Simulation summary

At the PBE0@PBE level, ε-TeI₄ (ε_[001] = +0.75%, uniaxial) shows a calculated direct band gap of 3.108 eV.